Calculated properties

Formula; Space group; Case; Method; Result
Ba2Au3Si; Pmm2; -; PET-OMAD-S (machine-learned potential); heat of formation -0.6 eV/atom
NbPt; P4/nmm; on the lattice of WPt; r2SCAN; "(ρλ)_ab 7.765 10⁻¹⁶ Ω m²; ρλ figure of merit for c-axis transport 12.51 10⁻¹⁶ Ω m²"
BaSr2ZnSi2O8; P-3m1; -1.5% biaxial strain in the (11-20) plane; r2SCAN; perpendicular strain ε⊥ along the (11-20) normal 1.187 %
Mg5Se4Te; R3m; -; PET-OMat-S (machine-learned potential); "single-crystal elastic constant C44 12.21 GPa; Hill-averaged Poisson ratio 0.344; longitudinal sound speed in the polycrystalline material 4.292 km s⁻¹; transverse wave speed cT in a polycrystalline solid 2.095 km s⁻¹; θD from the mean sound velocity 229.7 K"